orthorhombic Ca2InN (space group Cmcm); r2SCAN+rVV10; formation energy: -0.9 eV/atom
Mg4HgS5 (space group R3m); r2SCAN+rVV10; formation energy: -1.3 eV/atom
hexagonal Sc4AsTe3 (space group P6_3/mmc); r2SCAN+rVV10; formation energy: -1.5 eV/atom
rhombohedral Sc2GeS (space group R-3m); r2SCAN+rVV10; formation energy: -1.5 eV/atom